{"formula": "Ge1 Ni1 Pt2", "sg": "Fmmm, orthorhombic", "xc": "r²SCAN with spin–orbit coupling", "remark": "The undoped crystal's own electrons and holes change the coefficient by 10 μV/K or more up to 10²¹ per cm³ at 300 K, up to 10²¹ at 600 K and up to 10²¹ at 900 K, and the second set's often at heavier doping and lower temperature too. Those values, of which some even have their sign reversed, hang on the overlap, and on giving electrons and holes the same relaxation time. HSE06 gives these bands no gap", "electrical conductivity per relaxation time σ/τ of the undoped material at 300 K [×10¹⁸ per Ω m s]": 41, "electrical conductivity per relaxation time σ/τ of the undoped material at 600 K [×10¹⁸ per Ω m s]": 51, "electrical conductivity per relaxation time σ/τ of the undoped material at 900 K [×10¹⁸ per Ω m s]": 64}
{"formula": "Mo1 Se2 Te6 W3", "sg": "P3m1, trigonal", "xc": "r²SCAN with spin–orbit coupling", "remark": "The undoped crystal's own electrons and holes change the coefficient by 10 μV/K or more up to 10¹⁹ per cm³ at 300 K, up to 10¹⁹ at 600 K and up to 10²⁰ at 900 K, and the second set's often at heavier doping and lower temperature too. Those values, of which some even have their sign reversed, hang on the gap, and on giving electrons and holes the same relaxation time. r2SCAN usually makes a gap too narrow. HSE06 gives these bands a gap of 0.30 eV", "intrinsic electrical conductivity in the a direction divided by the relaxation time at 300 K [×10¹⁸ per Ω m s]": 0.17, "intrinsic electrical conductivity in the a direction divided by the relaxation time at 600 K [×10¹⁸ per Ω m s]": 1.5, "intrinsic electrical conductivity in the a direction divided by the relaxation time at 900 K [×10¹⁸ per Ω m s]": 3.4}
{"formula": "Al1 Se1", "sg": "P63/mmc, hexagonal", "xc": "r²SCAN with spin–orbit coupling", "electrical conductivity per relaxation time σ/τ of the undoped material at 900 K [×10¹⁸ per Ω m s]": 0.0016}
{"formula": "hexagonal diamond Si", "sg": "P63/mmc, hexagonal", "xc": "HSE06 with spin–orbit coupling", "intrinsic electrical conductivity in the a direction divided by the relaxation time at 600 K [×10¹⁸ per Ω m s]": 0.00098, "intrinsic electrical conductivity in the a direction divided by the relaxation time at 900 K [×10¹⁸ per Ω m s]": 0.042, "conductivity-to-relaxation-time ratio (undoped, c direction, 600 K) [×10¹⁸ per Ω m s]": 0.00033, "conductivity-to-relaxation-time ratio (undoped, c direction, 900 K) [×10¹⁸ per Ω m s]": 0.015}